Simulation summary

Calculations on Sn on Sb's site in orthorhombic Sb2Se3 [Pnma] (on the 4c site with 5 Se neighbours at a mean 2.84 Å) with DD-RSH-CAM yield a closest tin–selenium distance, charge state +1 of 2.53 Å, a Sn displacement from the ideal lattice site, charge state +1 of 0.55 Å, a closest tin–selenium distance, charge state -1 of 2.73 Å and a Sn displacement from the ideal lattice site, charge state -1 of 0.22 Å.